{"formula": "LiInS2", "sg": "Pna21", "xc": "r²SCAN+D3", "calculated least direct gap [eV]": 2.81, "measured": "band gap 3.59 eV (298 K)"}
{"formula": "Rb2Zn3(SeO3)4", "sg": "P21/c", "case": "at the r²SCAN equilibrium geometry", "xc": "CAM-B3LYP", "calculated least direct gap [eV]": 8.79}
{"formula": "Cs2W3O9(TeO3)", "sg": "P63", "xc": "DFT-r2SCAN", "calculated least direct gap [eV]": 3.20}
{"formula": "Tl2Hg3S4", "sg": "C2/c", "case": "after r2SCAN+rVV10 structural relaxation", "xc": "an optimally tuned hybrid with spin-orbit coupling", "calculated least direct gap [eV]": 2.35}